## PbB4O7 [Pmn21]
r²SCAN+rVV10 results
G-modulus: 131 GPa
Young modulus: 311 GPa

## PaRhAl<sub>5</sub> [P4/mmm]
DFT-r2SCAN results
G-modulus: 82 GPa
Young modulus: 198 GPa